Computed values

| crystal | symmetry | theory | formation energy per atom [eV/atom] | expt. |
|---|---|---|---|---|
| gadolinium(III) nitride (GdN) | Fm3̄m | LAK | -1.62 | formation enthalpy = -331 kJ/mol (rock salt) |